Relaxed structures from a DFT study of Zr on Zn's site in MgZn7Se8 (F-43m)

They can include metastable forms and reference structures, such as a clean host or a free molecule. Learned potentials proposed many of the starting structures, and made any amorphous part.

A periodic cell (Mg4Se32Zn27Zr, charge +2), relaxed in r2SCAN:
64
Lattice="0 11.4043 0 -11.4043 0 0 0 0 11.4043" pbc="T T T"
Zn -2.832 2.825 0.002
Zn -2.833 8.575 0.005
Se -4.261 1.408 1.41
Se -7.165 4.238 1.434
Se -1.405 4.266 1.401
Se -9.996 7.143 1.41
Se -4.237 7.17 1.447
Se -7.139 9.995 1.402
Se -1.449 9.956 1.445
Se -9.947 1.459 1.451
Zn -5.772 2.755 2.756
Zn -0.005 2.828 2.829
Zn -8.653 5.626 2.753
Zn -2.772 5.746 2.76
Zn -5.659 8.633 2.769
Zn -0.018 8.568 2.83
Zn -8.575 11.401 2.827
Zn -2.837 11.387 2.831
Se -7.169 1.44 4.232
Se -9.963 4.23 4.236
Se -4.219 4.199 4.216
Se -7.208 7.182 4.213
Se -1.457 7.164 4.235
Se -4.238 9.949 4.238
Se -1.415 1.408 4.255
Se -9.996 9.991 4.252
Zn -8.633 2.764 5.641
Zn -11.399 0.005 5.694
Mg -5.696 0.004 5.697
Mg -11.403 5.707 5.695
Zr -5.672 5.729 5.674
Zn -2.773 8.63 5.661
Zn -2.757 2.752 5.769
Zn -8.652 8.645 5.761
Se -9.983 1.418 7.14
Se -7.152 4.25 7.144
Se -1.406 9.999 7.135
Se -4.235 1.443 7.17
Se -1.438 4.238 7.161
Se -9.964 7.171 7.166
Se -4.219 7.182 7.209
Se -7.165 9.961 7.157
Zn -5.646 2.773 8.63
Zn -0.002 2.828 8.57
Zn -8.634 5.756 8.618
Zn -5.777 8.643 8.647
Zn -0.005 8.573 8.573
Zn -8.573 11.395 8.568
Zn -2.833 11.398 8.572
Zn -2.756 5.626 8.65
Se -1.456 1.455 9.945
Se -9.95 9.95 9.946
Se -7.143 1.42 9.976
Se -4.237 4.231 9.962
Se -9.982 4.262 9.975
Se -1.413 7.145 9.991
Se -7.175 7.163 9.957
Se -4.263 9.991 9.989
Mg -11.399 0.007 11.397
Zn -5.702 0.006 11.394
Zn -8.573 2.831 11.397
Zn -11.397 5.704 11.391
Mg -5.698 5.707 11.4
Zn -8.578 8.569 11.402

A periodic cell (Mg4Se32Zn27Zr, atomic moments summing to 1.3 μB), relaxed in r2SCAN with forces of up to 0.25 eV/Å left:
64
Lattice="0 11.4043 0 -11.4043 0 0 0 0 11.4043" pbc="T T T"
Zn -8.555 2.848 0.01
Zn -2.846 8.557 0.009
Se -4.264 1.405 1.399
Se -1.408 4.262 1.399
Se -9.998 7.14 1.399
Se -7.142 9.995 1.398
Se -1.453 9.951 1.447
Se -9.945 1.459 1.454
Se -7.159 4.245 1.455
Se -4.238 7.166 1.456
Zn -8.561 0.002 2.841
Zn -11.401 2.843 2.843
Zn -5.701 2.807 2.805
Zn -8.597 5.703 2.806
Zn -2.807 5.702 2.807
Zn -5.702 8.597 2.807
Zn -0.015 8.555 2.838
Zn -2.848 11.389 2.838
Se -7.167 1.457 4.232
Se -9.947 4.237 4.233
Se -4.156 4.157 4.156
Se -7.248 7.249 4.156
Se -1.457 7.167 4.236
Se -4.237 9.947 4.236
Se -1.407 1.403 4.256
Se -10.001 9.996 4.255
Mg -5.699 0.005 5.696
Zn -8.604 2.799 5.695
Zn -2.805 2.806 5.7
Mg -11.399 5.705 5.696
Zr -5.703 5.701 5.703
Zn -8.598 8.599 5.7
Zn -2.808 8.596 5.701
Zn -0.006 11.397 5.69
Se -10.004 1.399 7.135
Se -1.405 9.998 7.138
Se -4.24 1.462 7.162
Se -7.255 4.149 7.248
Se -1.458 4.248 7.155
Se -9.942 7.164 7.161
Se -4.157 7.248 7.246
Se -7.156 9.946 7.155
Zn -0.016 2.847 8.548
Zn -8.556 11.387 8.548
Zn -2.851 0.006 8.552
Zn -5.703 2.802 8.6
Zn -8.602 5.7 8.6
Zn -2.806 5.704 8.597
Zn -11.397 8.552 8.552
Zn -5.7 8.598 8.597
Se -1.459 1.457 9.939
Se -4.24 4.241 9.94
Se -7.163 7.163 9.939
Se -9.947 9.945 9.94
Se -7.143 1.4 9.997
Se -10.003 4.26 9.996
Se -1.403 7.144 9.996
Se -4.259 10 9.996
Mg -11.4 0.004 11.396
Zn -2.852 2.844 11.389
Mg -5.699 5.705 11.398
Zn -0.004 5.705 11.401
Zn -8.56 8.55 11.387
Zn -5.699 11.399 11.401

A periodic cell (Mg4Se32Zn27Zr, charge +1, atomic moments summing to 0.7 μB), relaxed in r2SCAN with forces of up to 0.24 eV/Å left:
64
Lattice="0 11.4043 0 -11.4043 0 0 0 0 11.4043" pbc="T T T"
Zn -2.85 8.55 0.005
Se -4.272 1.4 1.403
Se -7.166 4.239 1.448
Se -1.424 4.266 1.41
Se -10 7.128 1.407
Se -1.454 9.942 1.44
Se -7.145 9.988 1.394
Se -9.953 1.46 1.452
Se -4.244 7.159 1.454
Zn -5.738 2.779 2.788
Zn -0.01 2.836 2.84
Zn -8.611 5.67 2.794
Zn -2.809 5.723 2.802
Zn -0.022 8.55 2.834
Zn -5.673 8.619 2.784
Zn -8.578 11.393 2.828
Zn -2.84 11.387 2.826
Se -7.175 1.435 4.225
Se -4.199 4.148 4.195
Se -9.952 4.235 4.232
Se -7.218 7.25 4.184
Se -1.462 7.159 4.239
Se -4.237 9.958 4.232
Se -1.418 1.405 4.259
Se -10.005 9.985 4.256
Mg -5.701 0.003 5.697
Zn -8.613 2.777 5.667
Zn -2.796 2.776 5.737
Mg -11.402 5.702 5.693
Zr -5.694 5.719 5.678
Zn -8.619 8.619 5.733
Zn -2.79 8.621 5.67
Zn -0.006 11.399 5.688
Se -9.998 1.406 7.133
Se -1.405 9.993 7.135
Se -4.231 1.433 7.173
Se -7.2 4.166 7.197
Se -1.456 4.243 7.153
Se -9.95 7.159 7.156
Se -4.186 7.247 7.215
Se -7.167 9.96 7.162
Zn -5.668 2.779 8.61
Zn -0.016 2.834 8.552
Zn -8.609 5.727 8.6
Zn -2.798 5.663 8.607
Zn -0.002 8.547 8.553
Zn -5.737 8.618 8.613
Zn -8.578 11.389 8.564
Zn -2.837 11.388 8.575
Se -1.46 1.456 9.945
Se -4.24 4.236 9.948
Se -7.164 7.159 9.942
Se -9.957 9.934 9.944
Se -7.148 1.41 9.981
Se -9.993 4.262 9.975
Se -1.42 7.136 9.983
Se -4.267 9.988 9.997
Mg -11.402 0.002 11.396
Zn -8.569 2.837 11.4
Zn -2.851 2.829 11.401
Mg -5.703 5.702 11.399
Zn -0.012 5.695 11.394
Zn -8.572 8.544 11.392
Zn -5.71 11.399 11.392

A periodic cell (Mg4Se32Zn27Zr, charge +2), relaxed in r2SCAN with forces of up to 0.21 eV/Å left:
64
Lattice="0 11.4043 0 -11.4043 0 0 0 0 11.4043" pbc="T T T"
Se -9.87 1.407 1.421
Se -4.299 1.419 1.424
Se -1.511 4.35 1.35
Se -9.98 7.15 1.416
Se -4.255 7.19 1.437
Se -7.12 9.968 1.411
Se -7.164 4.249 1.455
Se -1.458 9.944 1.454
Zn -5.709 2.856 2.849
Zr -0.018 2.873 2.837
Zn -8.475 5.806 2.791
Zn -5.702 8.559 2.849
Zn -2.941 11.315 2.792
Zn -2.956 5.796 2.914
Zn -0.02 8.551 2.85
Zn -8.472 11.291 2.937
Se -7.155 1.458 4.241
Se -1.463 7.166 4.244
Se -1.466 1.386 4.313
Se -9.873 4.278 4.295
Se -4.296 4.28 4.282
Se -7.112 7.147 4.287
Se -9.984 9.95 4.289
Se -4.247 9.926 4.261
Zn -5.705 5.722 5.723
Zn -2.864 8.538 5.726
Zn -8.53 8.551 5.732
Mg -5.694 11.399 5.707
Zn -8.472 2.762 5.812
Zn -2.938 2.91 5.788
Mg -0.029 5.759 5.753
Zn -11.35 11.319 5.788
Se -7.121 4.29 7.135
Se -4.283 7.133 7.133
Se -1.439 9.968 7.138
Se -9.984 1.414 7.156
Se -4.247 1.442 7.177
Se -1.458 4.248 7.163
Se -9.925 7.169 7.166
Se -7.145 9.949 7.158
Zn -5.701 2.855 8.543
Zn -2.858 5.721 8.539
Zn -11.384 8.561 8.543
Zn -0.019 2.854 8.558
Zn -8.533 5.729 8.557
Zn -5.703 8.556 8.551
Zn -8.531 11.375 8.555
Zn -2.864 11.382 8.567
Se -1.463 1.458 9.939
Se -4.255 4.264 9.917
Se -7.145 7.166 9.94
Se -1.436 7.159 9.949
Se -9.924 9.938 9.937
Se -7.111 1.415 9.956
Se -9.98 4.29 9.957
Se -4.284 9.976 9.972
Zn -2.96 2.782 11.31
Zn -8.471 2.915 11.297
Zn -11.355 5.802 11.308
Mg -0.029 11.351 11.346
Mg -5.7 5.712 11.395
Zn -8.533 8.547 11.378
Zn -2.859 8.571 11.385
Zn -5.708 11.383 11.384

A periodic cell (Mg4Se32Zn27Zr, atomic moments summing to 1.3 μB), relaxed in r2SCAN:
64
Lattice="0 11.4043 0 -11.4043 0 0 0 0 11.4043" pbc="T T T"
Se -1.536 4.377 1.324
Se -9.818 1.368 1.36
Se -4.286 1.423 1.413
Se -7.144 4.254 1.448
Se -9.982 7.13 1.423
Se -4.253 7.193 1.443
Se -7.116 9.949 1.413
Se -1.452 9.962 1.458
Zn -8.504 5.744 2.838
Zn -2.893 5.737 2.844
Zn -5.715 8.539 2.845
Zn -2.911 11.361 2.845
Zn -5.704 2.85 2.853
Zr -0.018 2.845 2.855
Zn -0.005 8.56 2.854
Zn -8.507 11.366 2.852
Se -7.153 1.456 4.246
Se -1.455 7.154 4.236
Se -9.82 4.341 4.333
Se -4.285 4.289 4.279
Se -7.119 7.154 4.291
Se -4.262 9.905 4.252
Se -9.981 9.989 4.275
Se -1.56 1.318 4.383
Mg -5.684 0.002 5.7
Zn -8.508 2.851 5.74
Zn -2.91 2.857 5.745
Mg -11.392 5.728 5.716
Zn -5.713 5.712 5.715
Zn -2.841 8.533 5.708
Zn -8.562 8.572 5.71
Zn -0.015 11.369 5.737
Se -9.981 1.427 7.117
Se -1.452 4.245 7.145
Se -4.276 7.132 7.13
Se -4.262 1.45 7.2
Se -7.116 4.29 7.156
Se -9.935 7.176 7.169
Se -7.154 9.953 7.153
Se -1.43 9.953 7.152
Zn -0.005 2.847 8.547
Zn -2.836 5.707 8.535
Zn -8.562 11.397 8.534
Zn -5.715 2.858 8.565
Zn -8.563 5.714 8.566
Zn -11.386 8.549 8.555
Zn -5.711 8.556 8.551
Zn -2.842 11.397 8.573
Se -4.253 4.259 9.912
Se -7.158 7.163 9.944
Se -9.936 9.937 9.929
Se -7.119 1.412 9.951
Se -1.455 1.466 9.952
Se -9.982 4.279 9.976
Se -1.428 7.153 9.954
Se -4.276 9.976 9.976
Zn -8.503 2.864 11.362
Zn -2.894 2.858 11.368
Mg -5.686 5.712 11.395
Zn -0.009 5.736 11.371
Zn -8.564 8.541 11.392
Zn -2.836 8.572 11.4
Mg -11.391 11.39 11.378
Zn -5.715 11.391 11.395

A periodic cell (Mg4Se32Zn27Zr, charge -2, atomic moments summing to 1.2 μB), relaxed in r2SCAN:
64
Lattice="0 11.4043 0 -11.4043 0 0 0 0 11.4043" pbc="T T T"
Mg -0.107 0.081 0.076
Zn -2.109 2.228 0.61
Se -9.73 1.321 1.332
Se -1.568 4.543 1.322
Se -4.428 1.427 1.358
Se -9.966 7.134 1.431
Se -4.346 7.167 1.445
Se -1.45 9.791 1.398
Se -7.129 9.913 1.417
Se -7.175 4.287 1.457
Zn -2.233 0.531 2.367
Zr -0.244 2.611 2.658
Zn -5.729 2.829 2.814
Zn -8.582 5.696 2.872
Zn -2.932 5.795 2.876
Zn -0.022 8.516 2.865
Zn -5.67 8.597 2.913
Zn -8.47 11.355 2.872
Se -4.162 10.017 4.121
Se -9.983 4.213 4.214
Se -7.162 1.461 4.271
Se -4.308 4.277 4.278
Se -7.154 7.141 4.272
Se -1.483 7.168 4.284
Se -9.994 9.981 4.278
Se -1.55 1.326 4.612
Zn -2.953 8.601 5.639
Mg -5.656 11.336 5.621
Zn -8.582 2.861 5.681
Zn -5.74 5.711 5.696
Mg -0.008 5.68 5.681
Zn -8.582 8.541 5.709
Zn -2.951 2.885 5.828
Zn -11.388 11.344 5.817
Se -9.958 1.434 7.141
Se -7.168 4.286 7.11
Se -4.308 7.135 7.102
Se -1.472 9.911 7.139
Se -7.182 9.955 7.134
Se -4.364 1.443 7.18
Se -1.486 4.295 7.176
Se -9.983 7.159 7.159
Zn -0.027 2.865 8.526
Zn -8.586 5.699 8.543
Zn -5.743 8.538 8.523
Zn -2.925 11.372 8.501
Zn -5.701 2.94 8.589
Zn -2.972 5.664 8.588
Zn -0.032 8.556 8.578
Zn -8.584 11.383 8.571
Se -1.468 1.4 9.788
Se -7.14 1.429 9.911
Se -1.476 7.129 9.92
Se -7.192 7.153 9.933
Se -4.209 4.172 9.976
Se -10.003 4.283 9.985
Se -10.002 9.962 9.963
Se -4.327 9.957 9.961
Mg -5.678 5.646 11.327
Zn -8.484 2.873 11.364
Zn -0.018 5.789 11.372
Zn -2.91 8.495 11.38
Zn -8.589 8.563 11.382
Zn -5.775 11.399 11.387

A periodic cell (Mg4Se32Zn27Zr, charge -1, atomic moments summing to 0.7 μB), relaxed in r2SCAN with forces of up to 0.23 eV/Å left:
64
Lattice="0 11.4043 0 -11.4043 0 0 0 0 11.4043" pbc="T T T"
Mg -0.089 0.031 0.003
Zn -2.128 2.202 0.578
Se -9.738 1.299 1.362
Se -4.428 1.442 1.355
Se -7.177 4.271 1.442
Se -1.576 4.546 1.364
Se -9.982 7.147 1.427
Se -4.333 7.168 1.443
Se -1.438 9.827 1.407
Se -7.132 9.915 1.414
Zn -2.331 0.491 2.376
Zr -0.225 2.643 2.603
Zn -5.735 2.84 2.826
Zn -8.56 5.719 2.834
Zn -2.966 5.821 2.925
Zn -0.025 8.523 2.875
Zn -5.672 8.593 2.914
Zn -8.446 11.304 2.915
Se -4.158 10.016 4.118
Se -9.959 4.226 4.2
Se -7.159 1.458 4.267
Se -4.323 4.279 4.291
Se -7.155 7.141 4.277
Se -1.485 7.18 4.289
Se -9.995 9.969 4.292
Se -1.531 1.335 4.563
Mg -5.653 11.333 5.624
Zn -8.574 2.84 5.698
Zn -5.747 5.723 5.715
Mg -0.011 5.684 5.683
Zn -8.575 8.533 5.726
Zn -2.951 8.614 5.655
Zn -2.956 2.896 5.824
Zn -11.382 11.33 5.822
Se -9.971 1.43 7.141
Se -7.174 4.288 7.117
Se -4.309 7.145 7.107
Se -1.474 9.933 7.148
Se -7.175 9.952 7.134
Se -4.348 1.446 7.17
Se -1.489 4.291 7.17
Se -9.986 7.157 7.162
Zn -0.027 2.873 8.519
Zn -8.587 5.71 8.544
Zn -5.746 8.537 8.53
Zn -2.94 11.374 8.506
Zn -5.696 2.935 8.59
Zn -2.975 5.672 8.585
Zn -0.039 8.551 8.576
Zn -8.575 11.382 8.557
Se -1.463 1.401 9.786
Se -7.142 1.419 9.927
Se -7.188 7.147 9.935
Se -1.483 7.133 9.944
Se -9.976 9.946 9.943
Se -4.193 4.167 9.976
Se -10.014 4.284 9.986
Se -4.326 9.957 9.966
Zn -8.486 2.883 11.335
Mg -5.67 5.643 11.321
Zn -0.003 5.803 11.357
Zn -2.912 8.519 11.395
Zn -8.581 8.551 11.379
Zn -5.763 11.382 11.39

A periodic cell (Mg4Se32Zn27Zr, charge -1, atomic moments summing to 1.9 μB), relaxed in r2SCAN:
64
Lattice="0 11.4043 0 -11.4043 0 0 0 0 11.4043" pbc="T T T"
Se -1.532 4.373 1.323
Se -9.847 1.374 1.376
Se -4.28 1.417 1.401
Se -9.984 7.117 1.422
Se -4.267 7.188 1.441
Se -7.117 9.95 1.407
Se -1.464 9.952 1.446
Se -7.155 4.244 1.451
Zn -5.691 2.845 2.829
Zn -8.512 5.735 2.84
Zn -2.89 5.739 2.837
Zn -11.402 8.561 2.83
Zn -8.51 11.367 2.847
Zn -2.91 11.358 2.831
Zr -0.088 2.802 2.887
Zn -5.73 8.532 2.85
Se -7.147 1.457 4.238
Se -1.458 7.163 4.229
Se -4.277 9.908 4.243
Se -9.849 4.316 4.318
Se -4.276 4.276 4.26
Se -7.123 7.136 4.289
Se -9.98 9.979 4.263
Se -1.589 1.275 4.42
Zn -8.512 2.846 5.734
Zn -2.908 2.865 5.744
Zn -5.702 5.69 5.681
Mg -0.002 5.72 5.709
Zn -2.866 8.529 5.699
Zn -8.57 8.552 5.686
Zn -11.4 11.354 5.74
Mg -5.701 11.397 5.703
Se -9.973 1.418 7.117
Se -7.112 4.279 7.144
Se -4.292 7.117 7.116
Se -7.172 9.937 7.143
Se -1.443 9.944 7.143
Se -4.269 1.444 7.192
Se -1.46 4.244 7.151
Se -9.948 7.166 7.167
Zn -11.396 2.846 8.533
Zn -2.863 5.701 8.529
Zn -5.724 8.543 8.533
Zn -8.562 11.386 8.535
Zn -5.73 2.831 8.564
Zn -8.576 5.684 8.554
Zn -0.022 8.528 8.557
Zn -2.855 11.384 8.565
Se -1.461 1.462 9.936
Se -4.273 4.246 9.915
Se -7.176 7.153 9.935
Se -9.954 9.923 9.925
Se -7.129 1.396 9.958
Se -9.987 4.268 9.979
Se -1.458 7.136 9.955
Se -4.292 9.964 9.96
Zn -8.512 2.854 11.365
Zn -2.888 2.857 11.365
Mg -5.708 5.705 11.395
Zn -0.011 5.738 11.361
Zn -8.575 8.535 11.4
Zn -2.856 8.571 11.384
Zn -5.701 11.391 11.383
Mg 0 11.388 11.375

A periodic cell (Mg4Se32Zn27Zr, charge +1, atomic moments summing to 0.7 μB), relaxed in r2SCAN with forces of up to 0.20 eV/Å left:
64
Lattice="0 11.4043 0 -11.4043 0 0 0 0 11.4043" pbc="T T T"
Se -1.561 4.369 1.334
Se -9.819 1.391 1.386
Se -4.302 1.415 1.416
Se -7.145 4.254 1.448
Se -9.98 7.138 1.424
Se -4.254 7.194 1.444
Se -7.12 9.96 1.408
Se -1.454 9.954 1.457
Zr -0.016 2.865 2.837
Zn -8.48 5.777 2.814
Zn -5.704 8.562 2.847
Zn -2.921 11.345 2.819
Zn -5.71 2.849 2.852
Zn -2.932 5.761 2.886
Zn -0.016 8.553 2.852
Zn -8.493 11.33 2.89
Se -7.156 1.454 4.247
Se -1.461 7.157 4.239
Se -9.819 4.317 4.311
Se -4.302 4.285 4.287
Se -7.111 7.156 4.288
Se -4.25 9.921 4.258
Se -9.981 9.967 4.279
Se -1.538 1.347 4.354
Zn -5.709 5.724 5.724
Mg -0.008 5.739 5.731
Zn -2.852 8.535 5.714
Zn -8.546 8.558 5.723
Mg -5.693 11.399 5.707
Zn -8.492 2.812 5.777
Zn -2.921 2.883 5.761
Zn -11.375 11.35 5.756
Se -9.981 1.423 7.139
Se -7.119 4.294 7.145
Se -4.276 7.135 7.135
Se -1.432 9.968 7.138
Se -4.25 1.444 7.185
Se -1.454 4.245 7.152
Se -9.934 7.17 7.167
Se -7.153 9.948 7.158
Zn -5.704 2.855 8.544
Zn -2.846 5.71 8.537
Zn -8.546 11.384 8.548
Zn -0.016 2.85 8.553
Zn -8.552 5.72 8.561
Zn -11.392 8.555 8.551
Zn -5.708 8.555 8.551
Zn -2.852 11.391 8.571
Se -7.111 1.415 9.95
Se -1.461 1.463 9.949
Se -4.255 4.258 9.912
Se -7.158 7.167 9.939
Se -9.935 9.94 9.935
Se -9.98 4.278 9.968
Se -1.428 7.145 9.961
Se -4.277 9.971 9.972
Zn -2.932 2.816 11.345
Zn -8.48 2.888 11.33
Mg -5.693 5.718 11.388
Zn -11.377 5.755 11.351
Zn -8.553 8.545 11.386
Zn -2.845 8.569 11.396
Zn -5.71 11.382 11.382
Mg -0.008 11.376 11.367

A periodic cell (Mg8Se64Zn55Zr, charge +2), relaxed in r2SCAN:
128
Lattice="-11.4043 0 11.4043 0 11.4043 11.4043 -11.4043 11.4043 0" pbc="T T T"
Zn -2.84 2.835 0.022
Mg -5.703 5.693 0.034
Zn -8.568 8.563 0.023
Zn -2.841 0.02 2.84
Zn -0.023 2.835 2.839
Zn -11.385 8.562 2.841
Zn -8.568 11.382 2.84
Zn -5.706 2.858 2.864
Zn -8.547 5.7 2.863
Zn -2.865 5.7 2.863
Zn -5.705 8.539 2.862
Se -4.282 4.274 4.281
Se -7.128 7.119 4.281
Se -9.976 9.968 4.286
Se -12.838 12.829 4.287
Zn -14.173 8.635 5.636
Zn -8.644 14.162 5.637
Mg -5.704 0.023 5.704
Zn -8.544 2.859 5.702
Zn -2.866 2.857 5.703
Mg -11.377 5.694 5.706
Zn -5.705 5.699 5.703
Mg -0.036 5.692 5.702
Zn -8.547 8.539 5.703
Zn -2.864 8.539 5.703
Zn -11.412 11.395 5.693
Mg -5.704 11.363 5.705
Se -7.128 4.274 7.126
Se -4.282 7.119 7.126
Se -12.827 9.978 7.148
Se -9.992 12.812 7.143
Se -9.942 7.156 7.163
Se -7.165 9.931 7.164
Se -15.651 12.864 7.162
Se -12.876 15.641 7.163
Zn -5.704 2.859 8.542
Zn -8.545 5.701 8.543
Zn -2.864 5.7 8.544
Zn -5.705 8.539 8.545
Zn -8.55 11.379 8.548
Zn -11.431 14.256 8.547
Zn -8.567 0.021 8.565
Zn -11.384 2.838 8.565
Zn -14.177 5.634 8.64
Zn -11.386 8.541 8.552
Zn -17.183 8.634 8.644
Zn -0.024 8.563 8.567
Zn -14.267 11.424 8.551
Zn -2.841 11.382 8.568
Zn -5.642 14.164 8.643
Zn -8.649 17.174 8.644
Se -7.163 7.155 9.941
Se -9.948 9.94 9.947
Se -12.866 12.857 9.948
Se -15.651 15.642 9.939
Se -9.974 4.28 9.974
Se -12.826 7.135 9.99
Se -15.67 9.979 9.988
Se -4.287 9.968 9.975
Se -18.525 12.831 9.975
Se -7.146 12.813 9.992
Se -9.992 15.659 9.989
Se -12.837 18.518 9.976
Zn -8.566 2.838 11.384
Zn -11.407 5.685 11.406
Mg -5.705 5.694 11.376
Zn -14.264 8.545 11.429
Zn -8.553 8.541 11.384
Zn -2.842 8.563 11.384
Zn -17.122 11.399 11.404
Mg -11.405 11.399 11.406
Zn -5.695 11.397 11.41
Zn -14.267 14.255 11.382
Zn -8.551 14.259 11.428
Zn -11.409 17.111 11.407
Mg -11.406 22.802 11.406
Se -12.839 4.279 12.838
Se -9.989 7.135 12.825
Se -18.527 9.967 12.838
Se -7.149 9.979 12.826
Se -15.672 12.814 12.823
Se -4.288 12.83 12.837
Se -18.566 15.645 12.849
Se -12.826 15.658 12.823
Se -9.977 18.517 12.836
Se -15.655 18.558 12.845
Se -15.651 7.156 12.872
Se -12.866 9.942 12.864
Se -21.347 12.863 12.867
Se -9.949 12.859 12.865
Se -7.165 15.642 12.874
Se -12.87 21.34 12.87
Zn -8.64 5.633 14.175
Zn -5.639 8.635 14.172
Zn -17.178 14.162 14.172
Zn -14.169 17.175 14.167
Zn -11.431 8.543 14.261
Zn -14.265 11.379 14.262
Zn -8.552 11.425 14.264
Zn -11.386 14.258 14.264
Se -12.872 7.155 15.649
Se -15.649 9.932 15.648
Se -15.622 15.62 15.621
Se -9.941 15.642 15.649
Se -18.573 18.57 15.647
Se -9.989 9.979 15.667
Se -18.564 12.837 15.655
Se -12.824 12.814 15.669
Se -7.163 12.864 15.651
Se -21.37 15.643 15.651
Se -12.845 18.557 15.654
Se -15.652 21.363 15.65
Zn -11.405 11.399 17.119
Zr -17.108 17.074 17.112
Zn -8.646 8.634 17.178
Zn -14.173 14.163 17.176
Se -12.839 9.968 18.526
Se -9.976 12.831 18.524
Se -15.655 12.839 18.565
Se -18.6 15.618 18.595
Se -12.851 15.644 18.566
Se -21.376 18.556 18.563
Se -15.644 18.574 18.574
Se -18.568 21.363 18.565
Se -12.867 12.863 21.348
Se -21.346 21.341 21.345
Se -15.652 15.643 21.369
Se -18.566 18.554 21.374

A periodic cell (Mg8Se64Zn55Zr, atomic moments summing to 1.3 μB), relaxed in r2SCAN:
128
Lattice="-11.4043 0 11.4043 0 11.4043 11.4043 -11.4043 11.4043 0" pbc="T T T"
Zn -2.851 2.851 0.003
Mg -5.703 5.701 0
Zn -8.554 8.554 0.002
Mg -11.404 11.402 0.002
Zn -2.85 0.002 2.852
Zn -5.703 2.852 2.853
Zn -0.001 2.851 2.852
Zn -8.554 5.704 2.852
Zn -2.851 5.705 2.853
Zn -11.405 8.555 2.853
Zn -5.702 8.555 2.852
Zn -8.555 11.405 2.853
Se -4.276 4.275 4.278
Se -7.128 7.128 4.278
Se -9.978 9.977 4.277
Se -12.83 12.829 4.277
Zn -8.554 2.852 5.703
Zn -2.851 2.852 5.705
Mg -11.405 5.701 5.703
Zn -5.703 5.703 5.704
Zn -14.213 8.596 5.705
Zn -8.554 8.556 5.705
Zn -2.851 8.555 5.704
Mg -17.106 11.401 5.705
Zn -11.406 11.404 5.697
Mg -5.702 11.404 5.704
Zn -8.597 14.212 5.706
Mg -11.402 17.104 5.706
Se -7.128 4.275 7.131
Se -4.276 7.128 7.131
Se -12.81 9.998 7.14
Se -10.002 12.806 7.139
Se -9.946 7.161 7.162
Se -7.162 9.945 7.164
Se -15.648 12.863 7.162
Se -12.864 15.647 7.164
Zn -8.554 0.003 8.556
Zn -11.404 2.852 8.557
Zn -5.702 2.852 8.556
Zn -14.212 5.702 8.599
Zn -8.554 5.705 8.556
Zn -2.85 5.704 8.556
Zn -17.107 8.597 8.599
Zn -11.399 8.555 8.557
Zn -5.703 8.555 8.556
Zn -0.001 8.554 8.556
Zn -14.255 11.412 8.558
Zn -8.554 11.4 8.556
Zn -2.851 11.405 8.556
Zn -5.704 14.212 8.599
Zn -11.412 14.256 8.558
Zn -8.596 17.104 8.598
Se -7.159 7.16 9.949
Se -9.944 9.944 9.947
Se -12.862 12.862 9.95
Se -15.646 15.647 9.947
Se -9.977 4.274 9.98
Se -12.809 7.136 10.004
Se -15.674 9.999 10.003
Se -4.274 9.977 9.981
Se -18.534 12.831 9.981
Se -7.137 12.806 10.005
Se -10.001 15.673 10.004
Se -12.831 18.533 9.981
Zn -8.554 2.852 11.406
Zn -11.404 5.694 11.408
Zn -14.255 8.557 11.414
Zn -8.554 8.555 11.401
Zn -2.851 8.555 11.407
Zn -17.115 11.407 11.408
Mg -11.404 11.402 11.406
Zn -5.695 11.403 11.409
Zn -14.254 14.255 11.401
Zn -8.556 14.256 11.414
Mg -17.105 17.104 11.408
Zn -11.407 17.114 11.409
Se -12.831 4.273 12.833
Se -9.999 7.137 12.813
Se -18.535 9.977 12.833
Se -7.137 9.998 12.814
Se -15.673 12.808 12.812
Se -4.274 12.83 12.833
Se -12.81 15.674 12.813
Se -9.979 18.534 12.833
Se -15.648 7.16 12.864
Se -12.864 9.945 12.867
Se -21.35 12.862 12.864
Se -9.947 12.862 12.865
Se -18.568 15.645 12.865
Se -7.162 15.647 12.866
Se -15.646 18.566 12.864
Se -12.864 21.349 12.866
Zn -8.596 5.701 14.215
Zn -5.701 8.596 14.216
Zn -17.108 14.215 14.217
Zn -14.216 17.107 14.219
Zn -11.411 8.557 14.258
Zn -14.254 11.401 14.257
Zn -8.556 11.412 14.258
Zn -11.399 14.255 14.257
Se -15.646 9.945 15.649
Se -18.567 12.861 15.649
Se -21.35 15.644 15.648
Se -15.577 15.574 15.58
Se -9.944 15.647 15.648
Se -18.64 18.639 15.576
Se -12.861 18.567 15.649
Se -15.644 21.351 15.647
Se -12.861 7.16 15.651
Se -9.999 9.998 15.677
Se -12.809 12.808 15.677
Se -7.159 12.862 15.651
Zn -8.595 8.596 17.111
Zn -11.405 11.406 17.118
Zn -14.214 14.215 17.11
Zr -17.107 17.106 17.111
Se -12.831 9.977 18.537
Se -9.978 12.831 18.537
Se -15.647 12.861 18.569
Se -18.64 15.57 18.642
Se -12.862 15.646 18.571
Se -21.351 18.566 18.569
Se -15.573 18.639 18.642
Se -18.568 21.351 18.571
Se -12.862 12.862 21.353
Se -15.645 15.645 21.352
Se -18.567 18.565 21.353
Se -21.348 21.349 21.351
